Simulation summary

MgInBr3 (R-3); optB86b-vdW; formation enthalpy -1.15 eV/atom
K4BaP2 (R3m); r²SCAN+rVV10; formation enthalpy -0.59 eV/atom
BaCd (Pm-3m); r²SCAN; formation enthalpy -0.35 eV/atom
Sc2Mg2HgCd3 (R3m); GGA-PBEsol; formation enthalpy -0.35 eV/atom
NaSH·H2O (Cc); r²SCAN; formation enthalpy -0.93 eV/atom
LiAuZn2 (Fm-3m); BEEF-vdW; formation enthalpy -0.33 eV/atom
MoO3·2H2O (P21); r²SCAN+rVV10; formation enthalpy -1.47 eV/atom [measured: H2MoO4(H2O) (yellow, P21/c): formation enthalpy = -325 kcal/mol (298 K)]
Li2ZnZrO4 (I-4m2); r²SCAN; formation enthalpy -2.58 eV/atom
Cs2ZnNi3S4 (C222); GGA-PBEsol; formation enthalpy -0.67 eV/atom
HfAs (P63/mmc); GGA-PBEsol; formation enthalpy -1.00 eV/atom
ThZrI4 (P21/m); r²SCAN+rVV10; formation enthalpy -1.13 eV/atom
Pb4Er4HgSe11 (C2/m); r²SCAN; formation enthalpy -1.38 eV/atom